First-principles data

LDA (VWN) predicts that Ni2Cu (space group P-3m1) (+1.5% biaxial strain in the (0001) plane) has an electronic DOS in a window of about ±0.2 eV centered on the Fermi energy of 1.414 states/eV per atom, a Fermi velocity averaged over the Fermi surface of 2.364 10⁵ m/s, a spin polarisation of the electronic states near the Fermi level of -67.26 % and a largest local magnetic moment (spin contribution) of 0.450 μ_B.
MACE-MPA-0 (machine-learned potential) gives Ag2Ni7 (space group P-62m) a softest optical mode frequency at q = 0 (negative if unstable) of 36.48 cm⁻¹.